{"formula": "Fe2Si", "sg": "P-3m1", "case": "-0.5% biaxial strain in the (0001) plane", "xc": "DFT (LDA)", "cell volume per atom [Å^3/atom]": 10.0}
{"formula": "Ba3NiO4", "sg": "R-3c", "case": "+0.5% biaxial strain in the (0001) plane", "xc": "PET-OMat-S (machine-learned potential)", "E(ε) − E(0) [meV per atom]": 0.407, "mean in-plane normal stress in the tension-positive convention [GPa]": 0.686}
{"formula": "TiNiCuAl", "sg": "P-3m1, no. 164", "xc": "r2SCAN+rVV10", "formation energy from the elements [eV per atom]": -0.44}
{"formula": "Ni3Au", "sg": "I4/mmm, no. 139", "case": "on the lattice of Ni3Cu", "lab value": "unstrained Ni0.75Au0.25 (alloy, Fm-3m): saturation moment per atom = 0.32 μB (quenched solid solution, from saturation magnetisation extrapolated to 0 K)", "xc": "DFT-PBEsol", "magnetic moment per atom [μ_B/atom]": 0.36}